{"compound": "amorphous In-Ga-Zn oxide (In:Ga:Zn = 4:2:3)", "system": "In atom (neighbours O at 2.06, 2.12, 2.14, 2.14 and 2.17 Å; nearest metal Ga at 2.87 Å; 2.61 Å from the defect) at interstitial H (charge +1; as a hydroxyl; nearest metals Zn at 2.5 Å, In at 2.6 Å, In at 2.9 Å, In at 3.1 Å and Ga at 3.2 Å)", "method": "r²SCAN ΔSCF", "remark": "not checked against measurements; a learned potential made the glass; without the cell's charged background, about 0.2 eV higher per unit of positive charge", "In 3d core-level shift (CLS) from the mean In binding energy in the pristine film [eV]": 0.39}
{"compound": "amorphous Ta2O5 with 4.7 OH/nm²", "system": "reaction O-H* + MoO2Cl2 → O-MoO2Cl* + HCl at a full inhibitor layer of butanethiol (bound by BuSH + OH* → C4H9S* + H2O; 3.1 per nm²), cell footprint 1.27 nm², gas pressure set to 10 Pa", "method": "transition-state theory on HSE06-D3(BJ)//r²SCAN+rVV10", "remark": "not checked against measurements; one patch of a glass that a learned potential made; the slab has a lower form; with estimated vibrations", "lg(k/s⁻¹) for the reaction starting from the adsorbed state, 400 °C": 5.4}
{"compound": "clean (110) facet of W", "system": "MoF6 adsorbed on a full inhibitor layer of trimethoxy(propyl)silane (bound by Si(nPr)(OMe)3 → SiC5H13O2* + CH2O* + ½ H2; 2.0 per nm²), less one molecule per cell,, 1.48 nm² supercell", "method": "rev-vdW-DF2//r²SCAN+rVV10", "remark": "not checked against measurements; the reference layer relaxed to a lower form", "molecular adsorption energy (negative if bound) [eV]": -3.26}
{"compound": "Ni3Sn-type LaAl3", "space_group": "P63/mmc, no. 194", "system": "at the r2SCAN equilibrium geometry", "method": "HSE06 + Boltzmann transport with a constant mean free path", "remark": "not checked against measurements", "transverse orbital magnetoresistance Δρ/ρ at Bλ = 100 T nm (averaged over three axes) [%]": 3.5, "transverse orbital magnetoresistance Δρ/ρ at Bλ = 1000 T nm (averaged over three axes) [%]": 75, "three-axis-averaged longitudinal orbital magnetoresistance at Bλ = 100 T·nm [%]": 1.5, "three-axis-averaged longitudinal orbital magnetoresistance at Bλ = 1000 T·nm [%]": 27}
{"compound": "gas-phase dissociative electron attachment e⁻ + In(vinyl) → In + C2H3⁻", "method": "ωB97M-V//ωB97X-D3(BJ)", "remark": "not checked against measurements", "thermochemical threshold at 0 K [eV]": 1.88}
{"compound": "gallium arsenide GaAs", "system": "Ag substitutional on Ga", "method": "r²SCAN with HSE06 band edges", "remark": "a further charge may be stable", "lowest stable charge state [e]": -2}
{"compound": "Ag in place of one Si atom in the top plane of the Si-terminated tetragonal MoSi2(112) surface", "method": "BEEF-vdW on rescaled rev-vdW-DF2 geometries", "remark": "the same calculation in rev-vdW-DF2 missed its lab check on pure metals", "Ag-for-Si substitution energy vs. solid silver and silicon [eV]": 0.59, "segregation energy ΔE_seg referenced to a like site 4.4 Å beneath the surface (negative values favour this site) [eV]": -2.61}
{"compound": "OH-terminated SiO2(101) (α-cristobalite, single silanols, 4.9 OH nm⁻²)", "system": "etch step (*O)2HfF2 + HCl(g) → (*O)HfClF2···*OH (HCl adding across the Hf-O back bond; once the site has reacted with 1 HF; Hf in place of the reacting Si atom; the site also has a dative bond to *OH), 1.63 nm² surface cell", "method": "r²SCAN+rVV10", "calculated E_gap (thin slab, incl. surface states, before reaction) [eV]": 6.49, "calculated thin-slab bandgap (transition state, surface states included) [eV]": 6.51, "calculated gap between the highest occupied and lowest unoccupied levels of the thin slab with adsorbed products, including surface states [eV]": 6.15}